Simulation summary

Task: estimate the the study of doping limits (r²SCAN, against HSE06's band edges) result for Mg<sub>2</sub>HgZnSe<sub>4</sub> [No. 121].
Answer: n-type doping limit below the conduction band minimum -0.15 eV and p-type pinning level E<sub>pin</sub> − E<sub>VBM</sub> 0.22 eV